Calculated properties

Within r2SCAN+D3(BJ), ZnInGaTe3S in P1 is found to have an E<sub>form</sub> of -0.6 eV per atom.
Within DFT (PBEsol), monoclinic Cd<sub>3</sub>HgZn<sub>2</sub>Te<sub>3</sub>Se<sub>3</sub> in Cm is found to have an E<sub>form</sub> of -0.4 eV per atom.
tetragonal Ag<sub>2</sub>Ni<sub>2</sub>AsP in P4mm was studied in DFT (r2SCAN), where its E<sub>form</sub> equals -0.1 eV per atom.
Within SCAN, LaZn4Ag2 in I4/mmm (remark: doubtful: it includes the strain energy of another functional's geometry) is found to have an E<sub>form</sub> of -0.2 eV per atom.